Calculated properties

Pd<sub>13</sub>Te<sub>3</sub> (Fd-3m, #227), substitutional Ni impurity at the Pd site (Ni<sub>Pd</sub>) (next to 1 Te), 1/26 substitution by DFT (r2SCAN) -> ΔE<sub>sub</sub> 0.60 eV
chalcopyrite AgAlTe<sub>2</sub>, substitutional Bi impurity at the Ag site (Bi<sub>Ag</sub>), 1/8 substitution by SOGGA -> ΔE<sub>sub</sub> 1.61 eV
orthorhombic-II HfO<sub>2</sub>, substitutional Ti impurity at the Hf site (Ti<sub>Hf</sub>), 1/16 substitution by DFT (r2SCAN) (remark: doubtful) -> ΔE<sub>sub</sub> 1.99 eV
Sr<sub>2</sub>AuCu (P2<sub>1</sub>/m, #11), substitutional La impurity at the Sr site (La<sub>Sr</sub>) (next to 3 Au and 4 Cu), 1/16 substitution by BEEF-vdW (remark: doubtful: it includes the strain energy of another functional's geometry) -> ΔE<sub>sub</sub> 0.08 eV
YPtPdIn (F-43m, #216), substitutional Cu impurity at the Pt site (Cu<sub>Pt</sub>), 1/8 substitution by DFT (PBEsol) -> ΔE<sub>sub</sub> 1.31 eV
ilmenite-type MgTiO<sub>3</sub>, substitutional Ru impurity at the Mg site (Ru<sub>Mg</sub>), 1/8 substitution by hybrid DFT (HSE06) -> ΔE<sub>sub</sub> 4.97 eV
Ba<sub>3</sub>In<sub>2</sub>O<sub>5</sub>Se (P4/mmm, #123), substitutional P impurity at the Se site (P<sub>Se</sub>), 1/4 substitution by SevenNet-l3i5 (machine-learned potential) -> ΔE<sub>sub</sub> 2.56 eV
Ba<sub>5</sub>Co<sub>5</sub>O<sub>14</sub> (P-3m1, #164), substitutional C impurity at the O site (C<sub>O</sub>) (site 1 of 3), 1/14 substitution by r2SCAN+rVV10 -> ΔE<sub>sub</sub> 6.12 eV
2H-YCuO<sub>2</sub> (P6<sub>3</sub>/mmc, #194), substitutional Sb impurity at the Y site (Sb<sub>Y</sub>), 1/8 substitution by DFT-LDA (remark: doubtful: it includes the strain energy of another functional's geometry) -> ΔE<sub>sub</sub> 6.72 eV
Ag3PSe4 (P-43n), Mo substituting for P, 1 in 4 by DFT (r2SCAN) -> ΔE<sub>sub</sub> -0.06 eV
InGa<sub>3</sub> (P4mm, #99), substitutional Sn impurity at the In site (Sn<sub>In</sub>), 1/8 substitution by hybrid DFT (HSE06) -> ΔE<sub>sub</sub> 0.10 eV
CaMg4Rh (Pmma), Ag substituting for Mg (6-fold site), 1 in 16 by r2SCAN-L (remark: doubtful: it includes the strain energy of another functional's geometry) -> ΔE<sub>sub</sub> 0.15 eV
MgYAuCu (F-43m, #216), substitutional Ag impurity at the Au site (Ag<sub>Au</sub>), 1/8 substitution by DFT (r2SCAN) -> ΔE<sub>sub</sub> 1.11 eV
Pd<sub>3</sub>In<sub>2</sub>S<sub>2</sub> (R-3m, #166), substitutional O impurity at the S site (O<sub>S</sub>), 1/8 substitution by SevenNet-l3i5 (machine-learned potential) -> ΔE<sub>sub</sub> -0.53 eV
gamma TiAl, substitutional Ge impurity at the Al site (Ge<sub>Al</sub>), 1/16 substitution by MACE-MPA-0 (machine-learned potential) -> ΔE<sub>sub</sub> -0.25 eV
beta-GaTe, substitutional Ta impurity at the Te site (Ta<sub>Te</sub>), 1/16 substitution by r2SCAN+D3(BJ) -> ΔE<sub>sub</sub> 5.05 eV
HgS (P4<sub>2</sub>/mnm, #136), substitutional In impurity at the Hg site (In<sub>Hg</sub>), 1/16 substitution by optB86b-vdW (remark: doubtful: it includes the strain energy of another functional's geometry) -> ΔE<sub>sub</sub> -0.86 eV
zinc-blende CdSe (F-43m), Pb substituting for Cd, 1 in 16 by DFT (r2SCAN) -> ΔE<sub>sub</sub> 0.89 eV
antiperovskite Rb3AuO (Pm-3m), Zn substituting for Au, 1 in 7 by DFT (PBEsol) -> ΔE<sub>sub</sub> 1.29 eV
BaW<sub>2</sub>O<sub>6</sub> (C2/m, #12), substitutional K impurity at the Ba site (K<sub>Ba</sub>), 1/4 substitution by rev-vdW-DF2 (remark: doubtful: it includes the strain energy of another functional's geometry) -> ΔE<sub>sub</sub> 3.16 eV
Ta<sub>3</sub>V<sub>2</sub>N<sub>5</sub> (P-6m2, #187), substitutional C impurity at the N site (C<sub>N</sub>) (site 1 of 3), 1/20 substitution by hybrid DFT (HSE06) -> ΔE<sub>sub</sub> 1.84 eV
beta-MoGe<sub>2</sub> (I4/mmm, #139), substitutional Sc impurity at the Ge site (Sc<sub>Ge</sub>), 1/18 substitution by DFT (PBEsol) -> ΔE<sub>sub</sub> -0.13 eV
CoNi7Si2Ge2 (Pm), Ga substituting for Si (next to 10 Ni), 1 in 4 by rev-vdW-DF2 (remark: doubtful: it includes the strain energy of another functional's geometry) -> ΔE<sub>sub</sub> 0.41 eV
CoAgAl<sub>2</sub> (P-3m1, #164), substitutional In impurity at the Al site (In<sub>Al</sub>), 1/18 substitution by DFT (r2SCAN) (remark: doubtful) -> ΔE<sub>sub</sub> 0.91 eV